Relaxed structures from a DFT study of Sc on Hf's site next to Si on Hf's site in HfZrO4 (Pc); polar orthorhombic phase, Hf and Zr in alternate (001) planes

They can include metastable forms, forms that only their symmetry keeps from distorting, and reference structures, such as a clean host or a free molecule. Many lattices were held, and may come from another functional. Learned potentials proposed many of the starting structures, and made any amorphous part.

A supercell with the defect (22 Hf, 96 O, 1 Sc, 1 Si and 24 Zr atoms, charge -1), relaxed in r2SCAN:
144
Lattice="-5.2731 -10.1022 5.0861 -5.25 5.0511 -10.1482 5.2808 -5.0511 -10.1641" pbc="T T T"
Zr -0.141 -1.184 -17.761
O -1.378 -4.859 -16.477
O -1.41 0.183 -16.465
O -0.71 -2.196 -15.949
Hf -2.412 -6.248 -15.232
Hf 0.194 -3.873 -15.228
Hf -2.454 -1.176 -15.217
O -3.789 -5.261 -13.948
O -1.172 -4.865 -13.948
O -3.755 -0.182 -13.92
O -1.152 0.178 -13.947
O -4.536 -2.866 -13.459
O -4.551 -7.937 -13.421
O -1.905 -7.23 -13.428
O 0.713 -2.865 -13.431
O -1.899 -2.175 -13.424
Zr -2.779 -8.919 -12.693
Zr -5.405 -6.26 -12.658
Zr -0.12 -6.235 -12.679
Zr 2.492 -3.857 -12.7
Zr -2.766 -3.849 -12.676
Zr -0.125 -1.177 -12.666
Zr -2.747 1.195 -12.662
O -4.028 -10.28 -11.398
O -1.376 -9.897 -11.418
O -4.043 -5.22 -11.41
O 1.228 -5.216 -11.401
O 3.837 -4.855 -11.402
O -1.408 -4.847 -11.358
O -4.047 -0.185 -11.387
O -1.399 0.178 -11.377
O -6.05 -2.26 -11.021
O -3.348 -7.887 -10.884
O -5.968 -7.253 -10.859
O -0.7 -7.234 -10.875
O -3.365 -2.828 -10.905
O 1.886 -2.811 -10.909
O -0.719 -2.2 -10.873
O -3.338 2.18 -10.835
Hf -2.421 -11.275 -10.173
Hf 0.217 -8.914 -10.177
Hf 2.809 -6.24 -10.163
Hf -5.083 -3.865 -10.163
Hf -5.076 -8.929 -10.132
Hf -2.447 -6.23 -10.138
Hf 0.176 -3.876 -10.138
Hf -2.447 -1.192 -10.118
Hf -5.082 1.181 -10.142
O -3.8 -10.299 -8.883
O -1.175 -9.918 -8.897
O -3.808 -5.246 -8.904
O 1.43 -5.246 -8.886
O 4.062 -4.869 -8.878
O -6.451 -4.847 -8.887
O -3.804 -0.161 -8.873
O -6.438 0.17 -8.872
O -1.156 0.18 -8.874
O -1.178 -4.838 -8.773
O -1.922 -12.269 -8.359
O 0.723 -7.926 -8.357
O -1.888 -7.272 -8.408
O -7.181 -7.234 -8.367
O 3.34 -7.232 -8.354
O 0.733 -2.853 -8.397
O -4.531 -2.84 -8.416
O -7.173 -2.187 -8.375
O -4.528 -7.937 -8.346
O -1.942 -2.194 -8.341
O -4.559 2.178 -8.329
Zr -2.747 -8.931 -7.651
Zr -0.146 -11.296 -7.627
Zr 2.506 -8.923 -7.618
Zr -5.425 -6.233 -7.617
Zr -0.134 -6.249 -7.607
Zr -8.048 -3.867 -7.601
Zr 2.455 -3.867 -7.586
Zr -5.386 -1.194 -7.602
Zr -0.166 -1.233 -7.58
Zr -2.766 1.196 -7.598
Zr -2.825 -3.928 -7.5
O -4.32 -4.999 -6.486
O 1.26 -10.331 -6.339
O -4.033 -10.192 -6.314
O -1.402 -9.935 -6.328
O -9.356 -5.231 -6.31
O 1.161 -5.245 -6.317
O -6.796 -4.908 -6.318
O -4.038 -0.182 -6.316
O -1.406 0.182 -6.316
O -1.799 -5.362 -6.195
O -0.781 -2.273 -5.861
O -0.728 -12.308 -5.81
O 1.923 -7.923 -5.804
O -3.27 -7.724 -5.826
O -0.684 -7.404 -5.835
O -5.98 -7.255 -5.788
O -8.637 -2.855 -5.777
O -3.38 -2.83 -5.773
O 1.919 -2.807 -5.847
O -6.011 -2.208 -5.827
O -3.354 2.207 -5.793
Si -2.095 -6.727 -5.238
Hf 0.154 -13.986 -5.07
Hf -2.451 -11.282 -5.062
Hf -7.757 -6.23 -5.055
Hf -2.445 -1.187 -5.062
Hf 0.254 -9.036 -5.046
Hf -5.09 -8.899 -5.029
Hf -5.125 -3.887 -5.039
Sc 0.228 -3.823 -4.952
O -3.775 -10.246 -3.805
O -1.167 -9.928 -3.796
O -9.123 -5.249 -3.789
O -3.918 -5.217 -3.832
O -6.528 -4.849 -3.803
O -3.823 -0.167 -3.801
O -1.191 0.206 -3.809
O -1.121 -4.777 -3.717
O -1.935 -7.183 -3.625
O -1.923 -12.296 -3.284
O -7.179 -7.227 -3.263
O -4.546 -2.835 -3.265
O -1.93 -2.158 -3.266
O -4.548 -7.931 -3.249
O 0.768 -2.822 -3.199
Zr -5.385 -6.192 -2.579
Zr -0.129 -6.166 -2.578
Zr -2.771 -3.939 -2.63
Zr -2.767 -8.881 -2.544
Zr -0.169 -1.181 -2.53
O -4.052 -10.261 -1.268
O -1.436 -9.938 -1.265
O -4.024 -5.245 -1.257
O -1.418 -4.876 -1.233
O -3.365 -7.884 -0.761
O -5.989 -7.241 -0.718
O -3.355 -2.855 -0.728
O -0.725 -2.186 -0.694
Hf -2.476 -11.272 0
Hf -5.098 -8.919 -0.011
Hf -2.457 -6.222 -0.002
O -3.837 -10.272 1.263
O -3.829 -5.229 1.268
O -4.568 -7.914 1.789
